Relaxed structures from a DFT study of the aqueous equilibrium [La(C2H3O2)(H2O)8]²⁺ + C2H3O2⁻ ⇌ [La(C2H3O2)2(H2O)5]⁺ + 3 H2O; ligand, in any protonation state: acetate

They can include metastable forms and fragments. Learned potentials proposed many of the starting structures.

A dissolved species (4 C, 18 H, 1 La and 10 O atoms, charge +1, singlet), relaxed in B3LYP-D4 in a continuum of water:
33
pbc="F F F"
La -0.287 -0.043 -0.104
O -0.247 -0.089 -2.762
C -1.179 0.763 -2.893
C -1.687 1.113 -4.271
O -1.712 1.298 -1.869
H -0.897 0.991 -5.024
H -2.506 0.416 -4.519
H -2.09 2.134 -4.296
O 1.529 0.411 1.68
C 2.226 -0.405 2.356
C 3.22 0.141 3.357
O 2.112 -1.666 2.247
H 3.377 1.22 3.228
H 4.178 -0.394 3.273
H 2.83 -0.045 4.372
O 1.619 -1.841 -0.457
O -0.667 2.33 1.057
O -2.763 0.101 0.863
O -1.523 -2.189 -1.108
O -0.592 -1.882 1.803
O 1.592 1.575 -1.077
H 1.89 -1.974 0.485
H 1.302 -2.703 -0.765
H -0.043 2.409 1.797
H -1.546 2.429 1.457
H -3.172 -0.755 1.066
H -3.374 0.529 0.242
H -1.979 -2.03 -1.949
H -2.179 -2.621 -0.539
H 0.352 -1.953 2.089
H -1.078 -1.577 2.584
H 1.941 2.23 -0.453
H 1.351 2.08 -1.87

A dissolved species (4 C, 20 H, 1 La and 11 O atoms, charge +1, singlet), relaxed in B3LYP-D4 in a continuum of water:
36
pbc="F F F"
La 0.799 0.657 0.062
O 0.673 -1.871 -0.039
C 0.144 -2.749 -0.793
C 0.253 -4.194 -0.346
O -0.467 -2.477 -1.863
H 1.297 -4.43 -0.092
H -0.112 -4.887 -1.115
H -0.344 -4.326 0.571
O -1.673 0.415 0.751
C -2.75 0.738 0.157
C -4.057 0.271 0.761
O -2.769 1.395 -0.925
H -4.001 0.265 1.859
H -4.898 0.892 0.424
H -4.236 -0.765 0.428
O 2.476 -0.02 -1.917
O 3.031 -0.017 1.361
O 2.637 2.539 -0.354
O -0.485 0.156 -2.167
O 0.584 2.543 1.953
O 0.233 -0.4 2.533
O -0.486 2.875 -0.808
H 2.165 -0.801 -2.401
H 3.375 -0.246 -1.63
H 3.859 0.209 0.909
H 3.108 -0.962 1.569
H 2.894 2.668 -1.28
H 2.404 3.424 -0.03
H -0.55 -0.843 -2.123
H -1.379 0.502 -1.972
H 0.014 3.238 1.585
H 0.132 2.244 2.758
H 0.431 -1.346 2.443
H -0.727 -0.335 2.366
H -0.196 3.177 -1.682
H -1.376 2.461 -0.953

A dissolved species (4 C, 16 H, 1 La and 9 O atoms, charge +1, singlet), relaxed in B3LYP-D4 in a continuum of water:
30
pbc="F F F"
La 0.215 0.607 0.006
O 2.743 0.376 0.59
C 3.021 -0.364 -0.407
C 4.432 -0.855 -0.612
O 2.108 -0.718 -1.218
H 5.155 -0.216 -0.088
H 4.672 -0.912 -1.683
H 4.503 -1.875 -0.198
O -1.223 -1.484 0.064
C -1.988 -2.079 0.893
C -2.773 -3.264 0.373
O -2.114 -1.726 2.097
H -3.425 -2.932 -0.451
H -3.383 -3.727 1.16
H -2.077 -4.009 -0.044
O -0.466 0.29 2.484
O 0.852 2.857 1.252
O -0.858 -0.2 -2.327
O 0.582 2.48 -1.797
O -2.06 1.987 0.057
H -1.141 -0.455 2.441
H -1.52 0.384 -2.728
H 1.52 2.759 1.95
H -2.818 1.52 0.442
H 0.097 2.415 -2.636
H 0.476 3.4 -1.507
H -0.898 1.032 2.933
H 0.111 3.319 1.675
H -1.367 -0.929 -1.924
H -2.376 2.318 -0.799

A dissolved species (4 C, 22 H, 1 La and 12 O atoms, charge +1, singlet), relaxed in B3LYP-D4 in a continuum of water:
39
pbc="F F F"
La -0.416 -0.268 0.466
O -1.624 1.231 -1.285
C -1.414 2.416 -1.69
C -2.246 2.938 -2.839
O -0.517 3.161 -1.19
H -2.345 4.031 -2.791
H -1.725 2.684 -3.779
H -3.235 2.461 -2.861
O 1.676 -1.79 0.177
C 2.931 -1.747 0.393
C 3.796 -2.723 -0.378
O 3.469 -0.94 1.197
H 3.715 -2.497 -1.453
H 4.849 -2.664 -0.072
H 3.421 -3.747 -0.23
O 0.048 -1.329 -1.984
O -2.705 0.415 1.83
O -0.766 -2.972 0.521
O 1.402 1.242 -0.729
O -0.525 -1.226 3.01
O 1.517 0.432 2.298
O -0.742 2.309 1.416
O -2.797 -1.115 -0.704
H 0.264 -0.657 -2.648
H 0.904 -1.715 -1.718
H -3.486 0.38 1.256
H -2.468 1.36 1.887
H -0.99 -3.221 1.431
H 0.191 -3.147 0.444
H 0.877 2.061 -0.901
H 2.11 1.505 -0.123
H 0.216 -0.662 3.305
H -1.32 -0.834 3.405
H 2.324 -0.038 1.926
H 1.764 1.363 2.393
H -0.601 2.786 0.562
H -0.104 2.686 2.039
H -2.65 -1.851 -1.317
H -2.799 -0.314 -1.264

A dissolved species (4 C, 20 H, 1 La and 11 O atoms, charge +1, singlet), relaxed in B3LYP-D4 in a continuum of water:
36
pbc="F F F"
La -0.043 0.095 -0.513
O 2.282 0.724 0.453
C 2.682 1.771 1.048
C 4.15 1.897 1.391
O 1.907 2.733 1.345
H 4.665 0.929 1.33
H 4.273 2.333 2.393
H 4.613 2.591 0.67
O -2.101 -0.998 0.649
C -2.376 -2.215 0.881
C -3.639 -2.534 1.65
O -1.621 -3.172 0.525
H -3.372 -2.628 2.717
H -4.381 -1.731 1.552
H -4.064 -3.494 1.326
O 0.802 -1.944 0.957
O -0.387 1.297 1.836
O -0.66 0.61 -3.062
O -2.387 1.428 -0.615
O -0.58 -2.165 -1.811
O 0.421 2.7 -0.984
O 2.102 -0.553 -1.986
H 1.588 -2.405 0.625
H 2.222 -1.494 -2.188
H 0.892 2.931 -0.148
H 0.349 1.956 1.797
H -2.754 1.551 -1.504
H -0.093 0.141 -3.694
H -1.274 -2.086 -2.484
H -0.556 1.55 -3.283
H -2.931 0.732 -0.204
H -0.391 3.23 -0.981
H 0.05 -2.575 0.846
H -0.982 -2.688 -1.074
H -1.204 1.816 1.883
H 2.799 -0.332 -1.343

A dissolved species (4 C, 18 H, 1 La and 10 O atoms, charge +1, singlet), relaxed in B3LYP-D4 in a continuum of water:
33
pbc="F F F"
La -0.035 0.274 -0.36
O 0.624 -1.001 -2.566
C 1.811 -1.264 -2.195
C 2.71 -2.069 -3.102
O 2.232 -0.881 -1.061
H 2.552 -1.786 -4.153
H 2.44 -3.133 -2.998
H 3.766 -1.948 -2.828
O -1.314 -0.189 1.814
C -1.621 0.492 2.846
C -2.222 -0.26 4.016
O -1.472 1.742 2.926
H -1.657 -1.184 4.207
H -3.251 -0.554 3.748
H -2.256 0.358 4.922
O -0.787 2.625 0.535
O 1.69 2.094 -1.289
O 0.018 -2.264 0.603
O -1.211 1.562 -2.377
O 1.68 0.621 1.637
O -2.31 -0.942 -0.991
H -1.03 2.394 1.483
H -0.082 3.287 0.59
H 1.347 2.635 -2.018
H 2.472 1.649 -1.652
H 0.894 -2.559 0.895
H -0.466 -2.037 1.419
H -2.039 2.02 -2.16
H -1.421 1.014 -3.15
H 1.304 1.125 2.376
H 2.502 1.082 1.409
H -2.425 -1.815 -0.583
H -2.442 -1.088 -1.941

A dissolved species (4 C, 16 H, 1 La and 9 O atoms, charge +1, singlet), relaxed in B3LYP-D4 in a continuum of water:
30
pbc="F F F"
La 0.137 -0.009 -0.095
O 1.621 0.024 2.087
C 1.593 1.287 2.219
C 2.257 1.934 3.41
O 0.978 2.011 1.373
H 1.494 2.068 4.195
H 3.057 1.298 3.812
H 2.649 2.927 3.148
O -1.992 -1.3 -0.954
C -1.61 -1.339 -2.165
C -2.515 -1.928 -3.22
O -0.484 -0.856 -2.505
H -3.237 -2.629 -2.78
H -3.076 -1.101 -3.687
H -1.929 -2.422 -4.007
O -1.729 1.817 -0.545
O 2.533 -0.819 -0.899
O 1.137 1.786 -1.775
O 0.385 -2.539 0.623
O -1.515 -0.063 1.982
H -1.439 2.731 -0.395
H -2.528 1.716 -0.003
H 2.717 -0.69 -1.843
H 2.716 -1.757 -0.731
H 0.646 1.905 -2.603
H 1.239 2.679 -1.41
H 0.785 -2.698 1.493
H -0.454 -3.027 0.635
H -2.318 -0.589 1.844
H -1.119 -0.415 2.795

A dissolved species (4 C, 14 H, 1 La and 8 O atoms, charge +1, singlet), relaxed in B3LYP-D4 in a continuum of water:
27
pbc="F F F"
La -0.193 -0.132 -0.475
O 0.983 2.086 0.215
C 0.099 2.42 1.067
C 0.3 3.659 1.903
O -0.932 1.697 1.237
H 0.829 4.434 1.33
H 0.931 3.389 2.767
H -0.657 4.043 2.281
O 0.813 -2.516 -0.083
C 1.156 -2.288 1.121
C 1.869 -3.358 1.908
O 0.926 -1.155 1.649
H 2.939 -3.326 1.639
H 1.488 -4.354 1.643
H 1.779 -3.185 2.989
O 1.662 0.262 -2.274
O -0.958 -1.577 -2.553
O -1.718 1.431 -2.004
O -2.526 -0.98 0.375
H 1.505 -0.079 -3.169
H 1.994 1.166 -2.395
H -0.979 -2.536 -2.405
H -1.81 -1.364 -2.966
H -1.327 1.693 -2.852
H -1.98 2.264 -1.579
H -3.15 -1.335 -0.279
H -3.043 -0.357 0.911

A dissolved species with 12 outer waters (4 C, 42 H, 1 La and 22 O atoms, charge +1, singlet), relaxed in B3LYP-D4 in a continuum of water:
69
pbc="F F F"
La -0.076 -0.324 -0.211
O 1.165 -0.743 -2.514
C 0.293 -0.23 -3.264
C 0.441 -0.264 -4.763
O -0.752 0.309 -2.756
H 1.46 -0.545 -5.057
H -0.267 -1.009 -5.162
H 0.171 0.711 -5.194
O 1.738 0.118 1.639
C 2.152 -0.589 2.613
C 3.115 0.049 3.59
O 1.768 -1.778 2.807
H 3.799 0.738 3.075
H 3.68 -0.709 4.148
H 2.524 0.641 4.309
O 1.596 -2.338 0.028
O -0.898 1.728 1.411
O -2.725 0.063 -0.107
O -1.314 -2.386 -1.373
O -0.783 -1.84 1.87
O 1.148 1.949 -0.859
H 1.736 -2.397 0.995
H 1.381 -3.256 -0.272
H -0.117 2.222 1.751
H -1.381 1.349 2.169
H -3.239 -0.46 -0.766
H -2.916 1.009 -0.293
H -2.216 -2.14 -1.687
H -1.452 -3.099 -0.706
H 0.076 -1.868 2.362
H -1.427 -1.31 2.393
H 1.355 2.457 -0.043
H 0.493 2.488 -1.37
O 1.573 2.784 1.726
H 2.128 3.314 2.347
H 1.841 1.837 1.823
O -2.69 -0.055 2.655
H -3.503 -0.151 3.173
H -2.959 -0.064 1.707
O -3.1 0.261 -4.088
H -2.209 0.362 -3.662
H -3.517 1.133 -4.014
O 0.057 -3.877 -3.236
H -0.493 -3.275 -2.678
H -0.58 -4.428 -3.715
O -1.394 -4.203 0.693
H -1.238 -3.422 1.282
H -2.2 -4.634 1.013
O -3.78 -1.447 -2.117
H -4.614 -1.93 -2.214
H -3.686 -0.855 -2.909
O 2.886 3.011 5.925
H 3.264 3.509 6.667
H 3.345 2.157 5.944
O 0.914 -4.881 -0.761
H 0.078 -4.839 -0.251
H 0.647 -4.672 -1.685
O 3.071 4.265 3.475
H 3.061 3.823 4.358
H 4.005 4.302 3.222
O -0.844 3.059 -2.395
H -0.901 2.134 -2.717
H -1.553 3.109 -1.714
O 3.395 1.767 -2.485
H 2.609 1.838 -1.897
H 3.853 2.614 -2.381
O -2.664 2.828 -0.315
H -2.024 2.629 0.413
H -3.305 3.457 0.048

A dissolved species with 12 outer waters (4 C, 42 H, 1 La and 22 O atoms, charge +1, singlet), relaxed in B3LYP-D4 in a continuum of water:
69
pbc="F F F"
La -0.045 0.417 0.127
O -0.01 0.249 -2.58
C -1.02 1.003 -2.759
C -1.449 1.33 -4.164
O -1.648 1.46 -1.759
H -0.605 1.796 -4.697
H -1.69 0.394 -4.691
H -2.317 2 -4.181
O 1.844 1.085 1.944
C 2.678 0.349 2.574
C 3.612 1.024 3.552
O 2.755 -0.898 2.397
H 4.402 1.535 2.977
H 4.081 0.296 4.225
H 3.076 1.791 4.129
O 1.973 -1.309 -0.169
O -0.773 2.817 0.931
O -2.438 0.303 1.246
O -1.187 -1.826 -0.742
O -0.029 -1.354 2.197
O 1.553 2.137 -1.009
H 2.386 -1.217 0.727
H 1.587 -2.224 -0.165
H -0.519 2.882 1.883
H -1.751 2.915 0.917
H -2.965 -0.512 1.073
H -3.007 1.09 1.071
H -1.157 -2.029 -1.708
H -2.096 -2.008 -0.418
H 0.934 -1.403 2.379
H -0.42 -0.838 2.939
H 2.114 2.686 -0.415
H 2.113 1.796 -1.741
O 2.821 3.474 1.041
H 2.263 4.216 1.32
H 2.469 2.69 1.525
O -0.615 -2.31 -3.402
H 0.187 -2.869 -3.299
H -0.28 -1.391 -3.333
O -3.449 -2.181 0.754
H -4.333 -2.557 0.636
H -2.954 -2.78 1.372
O -3.559 2.736 0.812
H -3.817 2.91 -0.13
H -4.195 3.205 1.372
O 0.123 2.61 3.531
H 0.862 2.135 3.093
H -0.488 1.881 3.782
O 1.73 -3.746 -2.904
H 2.084 -4.444 -3.475
H 2.442 -3.065 -2.826
O 2.562 0.879 -3.299
H 3.018 0.045 -3.053
H 1.612 0.632 -3.255
O 0.769 -3.756 -0.273
H 1.062 -3.931 -1.193
H -0.058 -3.235 -0.372
O -1.483 0.348 3.794
H -1.999 0.374 2.95
H -2.102 0.066 4.484
O 3.45 -1.637 -2.408
H 3.031 -1.481 -1.521
H 4.382 -1.832 -2.229
O -1.705 -3.536 2.331
H -1.329 -4.291 1.854
H -1.017 -2.83 2.273
O -3.845 3.009 -1.854
H -4.573 2.507 -2.249
H -3.047 2.422 -1.935

A dissolved species with 12 outer waters (4 C, 40 H, 1 La and 21 O atoms, charge +1, singlet), relaxed in B3LYP-D4 in a continuum of water:
66
pbc="F F F"
La 0.544 -0.229 0.477
O 1.735 0.218 2.813
C 2.372 1.261 2.481
C 3.458 1.812 3.364
O 2.118 1.828 1.368
H 3.433 2.911 3.363
H 3.378 1.424 4.388
H 4.428 1.5 2.941
O -1.515 -1.407 -0.663
C -0.872 -1.85 -1.665
C -1.604 -2.468 -2.824
O 0.393 -1.728 -1.702
H -2.577 -2.869 -2.511
H -1.78 -1.674 -3.57
H -0.995 -3.249 -3.3
O -1.365 1.598 0.238
O 3.055 -0.884 0.043
O 1.073 1.455 -1.425
O 1.128 -2.679 1.203
O -1.107 -0.802 2.522
H -0.932 2.454 0.481
H -2.111 1.471 0.87
H 3.43 -0.637 -0.843
H 3.083 -1.852 0.088
H 0.74 1.447 -2.35
H 1.959 1.872 -1.429
H 1.443 -2.703 2.135
H 0.425 -3.368 1.11
H -1.627 -1.644 2.467
H -0.597 -0.855 3.345
O 3.981 0.001 -2.346
H 3.906 0.925 -2.037
H 3.199 -0.16 -2.928
O 0.135 3.738 1.051
H 0.915 3.154 1.181
H 0.394 4.347 0.342
O 2.223 -2.297 3.72
H 2.12 -1.33 3.558
H 1.679 -2.483 4.499
O -0.888 -4.469 0.799
H -1.619 -4.026 1.293
H -0.785 -5.337 1.215
O -4.021 -1.357 0.351
H -3.179 -1.366 -0.167
H -3.953 -0.543 0.892
O -2.349 1.337 -2.367
H -2.008 1.448 -1.45
H -2.942 2.107 -2.516
O -4.042 3.503 -2.852
H -4.924 3.353 -2.476
H -3.737 4.321 -2.429
O 3.622 2.414 -0.841
H 3.807 3.359 -0.94
H 3.246 2.304 0.063
O 1.768 -0.748 -3.86
H 1.167 0.003 -4.038
H 1.298 -1.228 -3.139
O -3.275 0.817 2.028
H -3.683 1.358 2.721
H -2.556 0.303 2.461
O -0.141 1.352 -3.9
H -0.104 2.179 -4.403
H -1.01 1.367 -3.411
O -2.733 -2.953 2.132
H -3.283 -3.287 2.856
H -3.341 -2.461 1.519

A dissolved species with 12 outer waters (4 C, 40 H, 1 La and 21 O atoms, charge +1, singlet), relaxed in B3LYP-D4 in a continuum of water:
66
pbc="F F F"
La -0.024 -0.155 -0.268
O 1.734 -0.331 1.712
C 1.99 0.912 1.773
C 2.887 1.452 2.854
O 1.457 1.7 0.933
H 2.249 1.756 3.7
H 3.585 0.683 3.209
H 3.432 2.339 2.503
O -2.253 -1.463 -1.04
C -1.873 -1.639 -2.244
C -2.803 -2.304 -3.223
O -0.714 -1.271 -2.596
H -2.899 -3.366 -2.942
H -3.804 -1.854 -3.154
H -2.422 -2.235 -4.25
O -1.944 1.636 0.045
O 2.233 -0.7 -1.484
O 0.378 1.794 -1.963
O 0.453 -2.779 0.094
O -1.384 -0.631 1.972
H -1.834 2.302 0.764
H -2.757 1.141 0.282
H 2.513 -0.248 -2.311
H 2.323 -1.661 -1.679
H 0.265 1.502 -2.9
H -0.071 2.673 -1.861
H 0.911 -2.917 0.955
H -0.402 -3.265 0.177
H -2.334 -0.548 1.74
H -1.295 -1.517 2.404
O -0.519 4.301 -1.514
H -0.081 4.371 -0.625
H -1.467 4.371 -1.331
O 0.304 0.559 -4.418
H 1.278 0.47 -4.361
H -0.057 -0.214 -3.933
O -3.859 -0.262 0.733
H -3.574 -0.817 -0.027
H -4.819 -0.359 0.816
O 0.689 4.313 0.942
H 1.112 3.421 0.951
H -0.13 4.16 1.463
O -2.073 -3.808 0.504
H -2.362 -2.984 0.061
H -1.956 -3.577 1.448
O -1.608 3.38 2.169
H -2.384 3.842 2.519
H -1.355 2.703 2.851
O 1.581 -2.825 2.625
H 2.39 -3.275 2.908
H 1.81 -1.873 2.488
O 2.976 2.731 -2.043
H 3.439 2.497 -1.225
H 2.049 2.421 -1.903
O 2.144 -3.431 -1.922
H 1.5 -3.369 -1.174
H 2.881 -3.958 -1.579
O -1.101 -3.096 3.081
H -0.115 -3.119 3.076
H -1.373 -3.2 4.005
O 3.047 0.627 -3.797
H 3.894 0.38 -4.196
H 3.21 1.453 -3.279
O -0.782 1.361 3.759
H -1.289 1.198 4.568
H -0.998 0.604 3.16

A dissolved species with 12 outer waters (4 C, 44 H, 1 La and 23 O atoms, charge +1, singlet), relaxed in B3LYP-D4 in a continuum of water:
72
pbc="F F F"
La 0.434 -0.368 0.361
O 2.71 0.225 1.55
C 3.079 1.239 2.234
C 4.432 1.172 2.907
O 2.373 2.278 2.353
H 4.54 0.219 3.446
H 4.582 2.014 3.593
H 5.213 1.197 2.129
O -1.812 -1.319 1.698
C -2.212 -2.512 1.882
C -3.435 -2.72 2.747
O -1.617 -3.513 1.387
H -3.178 -2.464 3.787
H -4.239 -2.038 2.433
H -3.786 -3.76 2.709
O 1.014 -2.494 1.784
O 0.041 0.705 2.727
O 0.069 0.247 -2.217
O -1.993 0.613 -0.107
O -0.547 -2.536 -0.895
O 0.912 2.227 0.084
O 2.517 -1.278 -1.115
H 1.741 -3.083 1.462
H 2.299 -2.182 -1.447
H 1.414 2.399 0.922
H 0.614 1.49 2.808
H -2.392 0.762 -0.999
H 0.918 0.283 -2.716
H -1.21 -2.311 -1.582
H -0.322 1.145 -2.324
H -2.478 -0.124 0.307
H 0.16 2.866 0.07
H 0.196 -3.031 1.723
H -1.013 -2.995 -0.149
H -0.874 0.955 2.99
H 3.313 -1.408 -0.55
O -3.124 1.153 -2.554
H -2.399 1.738 -2.851
H -2.91 0.266 -2.915
O 2.634 0.373 -3.238
H 2.784 -0.279 -2.507
H 2.892 -0.069 -4.06
O -3.223 2.726 1.069
H -4.009 2.745 0.475
H -2.719 1.955 0.709
O 3.044 -4.055 0.79
H 2.679 -4.1 -0.118
H 3.678 -3.306 0.771
O 1.694 -3.819 -1.676
H 1.66 -4.247 -2.544
H 0.779 -3.493 -1.481
O -5.09 2.462 -1.007
H -4.484 1.947 -1.583
H -5.838 1.869 -0.839
O 1.975 2.997 -2.397
H 2.293 2.156 -2.784
H 1.722 2.747 -1.479
O -1.948 -1.36 -3.028
H -1.845 -1.784 -3.893
H -1.136 -0.807 -2.898
O -2.673 0.807 3.229
H -2.536 0.007 2.665
H -3.057 1.476 2.631
O -1.176 4.002 -0.189
H -1.059 4.948 -0.016
H -1.979 3.717 0.316
O -0.838 2.87 -2.709
H 0.127 3.024 -2.825
H -1.039 3.318 -1.856
O 4.437 -1.649 0.816
H 5.341 -1.31 0.755
H 3.885 -0.927 1.229

A dissolved species with 12 outer waters (4 C, 44 H, 1 La and 23 O atoms, charge +1, singlet), relaxed in B3LYP-D4 in a continuum of water:
72
pbc="F F F"
La 0.062 -0.491 0.337
O 2.21 0.293 1.66
C 2.418 1.263 2.44
C 3.77 1.405 3.102
O 1.53 2.144 2.692
H 3.641 1.466 4.193
H 4.231 2.352 2.777
H 4.434 0.568 2.85
O -1.817 -2.013 1.274
C -1.904 -3.259 1.485
C -3.108 -3.782 2.238
O -1.012 -4.088 1.12
H -2.815 -3.931 3.291
H -3.943 -3.069 2.208
H -3.423 -4.757 1.84
O 1.158 -2.42 1.783
O -0.682 0.395 2.696
O -0.262 0.137 -2.217
O -2.365 0.58 -0.063
O 0.032 -2.824 -1.028
O 0.361 2.176 0.232
O 2.503 -0.473 -0.956
H 2.053 -2.717 1.486
H 2.724 -1.367 -1.29
H 0.723 2.36 1.131
H -0.082 1.155 2.852
H -2.855 0.091 -0.753
H 0.251 -0.449 -2.83
H -0.562 -2.914 -1.812
H 0.073 1.051 -2.381
H -2.903 0.604 0.761
H -0.482 2.682 0.145
H 0.558 -3.18 1.629
H -0.334 -3.415 -0.321
H -1.603 0.742 2.698
H 3.03 -0.343 -0.147
O -2.076 3.275 -0.362
H -2.304 2.316 -0.418
H -1.938 3.579 -1.291
O 3.613 -3.179 0.82
H 3.352 -3.263 -0.126
H 3.888 -4.069 1.088
O 3.253 1.287 -2.964
H 3.205 0.795 -3.798
H 3.038 0.623 -2.266
O 2.571 -3.12 -1.762
H 2.785 -3.881 -2.323
H 1.61 -3.195 -1.511
O -3.309 1.186 2.422
H -4.008 0.865 3.01
H -3.436 2.166 2.339
O -3.381 3.872 1.954
H -4.257 4.259 1.801
H -2.966 3.808 1.06
O -1.472 -2.9 -3.313
H -1.982 -3.682 -3.573
H -2.126 -2.181 -3.142
O -1.437 3.907 -2.974
H -1.305 4.847 -3.17
H -0.531 3.525 -2.912
O -2.832 -0.635 -2.554
H -1.931 -0.221 -2.547
H -3.346 -0.139 -3.209
O 0.983 -1.614 -3.9
H 1.642 -2.062 -3.339
H 0.199 -2.201 -3.876
O 0.922 2.625 -2.416
H 1.791 2.258 -2.71
H 0.942 2.592 -1.433
O 2.078 4.273 4.296
H 1.879 3.499 3.71
H 1.275 4.815 4.269
